Calculated properties

With DFT-PBEsol, we obtain for SnSiGe4C2 (Pm, #6) (remark: doubtful: the cell and its end members may not have kept one structure) an energy of mixing from SnSi5C2 and SnGe5C2 in the Pmm2 structure of 0.139 meV/atom.
With DFT-r2SCAN, we obtain for a slab cut parallel to the (110) plane of Cs2TcBr6 (≈11-Å-thick layer, indices in the ordered crystal's lattice basis) a density of states within about 0.2 eV of the Fermi level of 1.533 states/eV per atom.